Calculated properties

Calculations on a (110) slab of Mg-Nb-Ir compound Mg2NbIr (No. 216) (13.5 Å thick layer) with DFT (PBEsol) yield a work function of 3.9 eV.

Calculations on P replacing S (PS) in a sheet of ZrS2 (zirconium sulfide) (1 in every 24 substituted) with DFT (LDA) yield a work function of 6.7 eV.